a Si vacancy near the interface of SiO2 on 4H-SiC(1-100), 5.6 Å into the 4H-SiC from interface 2, at a site bonded to 4 C by HISS (remark: one site in one model; the defect moves or rebonds away from this site; the same calculation in HSE06 missed its lab check) -> (+2/+1) charge transition level above the VBM of 4H-SiC 1.47 eV, (+1/-1) charge transition level above the VBM of 4H-SiC 2.21 eV